HSE06 predicts that the Bi_Sn defect in Pd2CuSn (P4/mmm) (1 of 8 replaced) (remark: doubtful: it includes the strain energy of another functional's geometry) has a substitution energy of 1.2 eV. r2SCAN+SOC gives Ge5Sb3 (Pm-3m) a formation energy of 0.3 eV/atom.